Crystal & Space group & Case & Theory & Remark & Result \\
\hline
Fe4PtPd2Ni3 & P4mm & (110) surface, 3.7 Å film & PBEsol & - & net magnetic moment 1.53 μB/atom \\
La5Sn2Ge & Pbam & (010) surface, 12.7 Å film & vdW-DF2 & - & work function 2.38 eV \\
RuFeP4 & P2/m, #10 & point defect v_Ru^×, supercell size: 24 atoms, reference: pure elements & LDA & doubtful: it includes the strain energy of another functional's geometry & formation energy 4.24 eV \\
Cu3NbS2Te2 & Cmm2, #35 & point defect Bi_Te, 1/8 substitution & MACE-MPA-0 (machine-learned potential) & - & substitution energy 1.45 eV \\
ScAlCl6 & R3 & - & r²SCAN+D3(BJ) & - & volume 23.8 Å³/atom \\
AgHgSBr & Pmma, #51 & point defect Te_S, 1/8 substitution & r2SCAN & - & lattice constant a 9.637 Å; lattice constant b 4.717 Å; lattice constant c 9.734 Å; mean distance from the doped site to its 4 nearest neighbours 2.710 Å; change in volume per atom 1.761 % \\
K4AgAuBr10 & P4mm, #99 & - & r2SCAN & - & energy of mixing from K2AgBr5 and K2AuBr5 in the I4mm structure -0.825 meV/atom \\
LaAl4 & Immm & - & PBEsol & - & density of states within about 0.4 eV of the Fermi level 0.493 states/eV per atom \\